Calculated properties

Crystal  Space group  Case  Theory  Result
Nd3NS3  Pnma  P on S's site  the study of a defect (r2SCAN+rVV10, against HSE06's band edges)  defect formation energy at mid-gap under the most favorable growth conditions 1.50 eV
SiAsTe3  R-3  -  r2SCAN+rVV10  magnetic moment 0.00 Bohr magnetons per atom
CuGa2AsS2  I-4m2  -  DFT-HSE06  hole Fermi surface complexity factor (HSE06) 1.3; smallest principal hole effective mass (HSE06) 0.60 m0; largest eigenvalue of the HSE06 hole effective mass tensor 0.77 m0; smallest HSE06-calculated vertical energy distance from the hole band to the next band near the VB edge 0.03 eV; assured hole Fermi surface complexity factor (HSE06) 1.3; assured valence-band density of states effective mass at the HSE06 level 0.76 m0
ordered GeTe0.5S0.5(100)  P21/m  -  r2SCAN+rVV10  ionisation energy 4.67 eV